WReS$_{2}$Se$_{2}$ [Cm, #8], isolated sheet, 1 layer | MS-B86bl | N(E) within ~0.2 eV of E$_{F}$ 0.474 states/eV per atom
Ba$_{5}$Mg [P4/mmm, #123], (110) face, 9.2 Å film | AM05 | N(E) within ~0.2 eV of E$_{F}$ 1.168 states/eV per atom